Simulation summary

[r²SCAN+D3(BJ)] ordered In₀.₅Al₀.₁₂₅Ga₀.₃₇₅P₀.₅As₀.₅ (P1) (remark: doubtful: it includes the strain energy of another functional's geometry): energy of mixing from InGaPAs and InAlPAs in the I212121 structure = 0.570 meV/atom